r2SCAN predicts that BaK6S4 (P42/nmc, #137) has a crystal density of 2.07 g cm⁻³, an energy above the lowest-energy combination of other phases of 41 meV/atom and a cohesive energy per atom of 3.16 eV per atom. r2SCAN predicts that Pt4PaY (I4mm, #107) has a phonon-limited resistivity at 300 K along the most conductive direction (r2SCAN) of 8.54 μΩ·cm, a resistivity anisotropy ρ_max/ρ_min (r2SCAN) of 2.58, a phonon-limited resistivity at 77 K from the Ziman formula (r2SCAN) of 2.04 μΩ·cm, a temperature coefficient of the phonon-limited resistivity at 300 K in r2SCAN of 0.35 % per K, a Drude scattering time τ at 300 K of 27.4 fs and a plasma energy ħω_p (r2SCAN) of 4.08 eV. r2SCAN gives Al2PbS4 (Cccm, #66) a crystal density of 3.95 g cm⁻³, an energy above the lowest-energy combination of other phases of 12 meV/atom and a cohesive energy per atom of 4.24 eV per atom. Experimentally, Al2PbS4 (tetragonal) has a density of 4.08 g/cm³ (X-ray density). Slack's formula on r²SCAN's elastic constants gives ULi2O4 (C2/m, #12) a lattice thermal conductivity estimated with the Slack equation at 300 K of 5.0 W m-1 K-1. PBEsol gives YBaTe2 (P63/mmc, #194) (wavelength: 633, thickness: 200) a minimum principal-axis plasma energy ħω_p,min of 3.30 eV, a R at 633 nm of 16 %, a LSPR quality factor −ε′/ε″ (λ = 633 nm) of 0.00, a lightness index L* of 53, an a* (CIE 1976 L*a*b*) of -3 and a b* of -13. the Bethe-Salpeter equation (on r²SCAN's bands) predicts that Cs3H3S2 (C2/m, #12) has a BSE binding energy of the lowest singlet exciton of 0.923 eV, a first bright exciton energy above S1 of 0.000 meV, an offset above S1 of the lowest singlet exciton that is not optically dark of 0.000 meV, a total oscillator strength of the lowest bright exciton of 2.91 per nm³, a lowest bright exciton oscillator strength for optimally polarised light of 8.7 per nm³ and a ΔEST of 521.9 meV. PBEsol with the coupling to phonons gives Al6TiZr (Fm-3m, #225) a Sommerfeld constant γ of 12.60 mJ/(mol K²). HSE06+D3 gives NaCl-type KH a calculated lowest direct bandgap of 4.53 eV, a crystal density of 1.59 g cm⁻³ and an energy above the lowest-energy combination of other phases of -95 meV/atom. When KH (Fm-3m) is measured, the density is 1470 kg/m³ (298 K). r²SCAN+rVV10 predicts that NbTlOF4 (Pbcm, #57) has a net spin moment of 0.00 Bohr magnetons per atom. linear response in PBEsol gives Ag2Sr (Imma, #74) a total EPC strength of 0.17. r²SCAN with independent particles and HSE06's gap, at long wavelengths predicts that α-SnO has an IPA birefringence Δn(0) in the static limit of 0.203 and a zero-frequency IPA refractive index n(0) of 2.58. In experiments on it, the refractive index is 2.78 (at 589 nm). HSE06 predicts that ScSr2O3F (I4mm, #107) has a calculated lowest direct bandgap of 5.51 eV. r²SCAN+rVV10 predicts that RbB2F7 (P2/c) has a formation energy of -3.16 eV per atom. r²SCAN+rVV10 gives Pb2TlS2Cl (I4/mmm, #139) a net spin moment of 0.00 Bohr magnetons per atom. r2SCAN predicts that KZrSe2 (P63/mmc) has a signed spin polarisation of the current (majority +, minority −) of 0.0 %, an ωp,min over all directions of 1.13 eV, a maximum directional plasma frequency ωp,max of 4.12 eV, a resistivity–MFP product of 21.4 10⁻¹⁶ Ω m², a minimum ρλ over the transport axes of 14.8 10⁻¹⁶ Ω m² and a resistivity–mean free path product along the least favorable axis of 193.5 10⁻¹⁶ Ω m². r2SCAN predicts that NdLi3Sb2 (P-3m1, #164) has a formation energy of -1.00 eV per atom.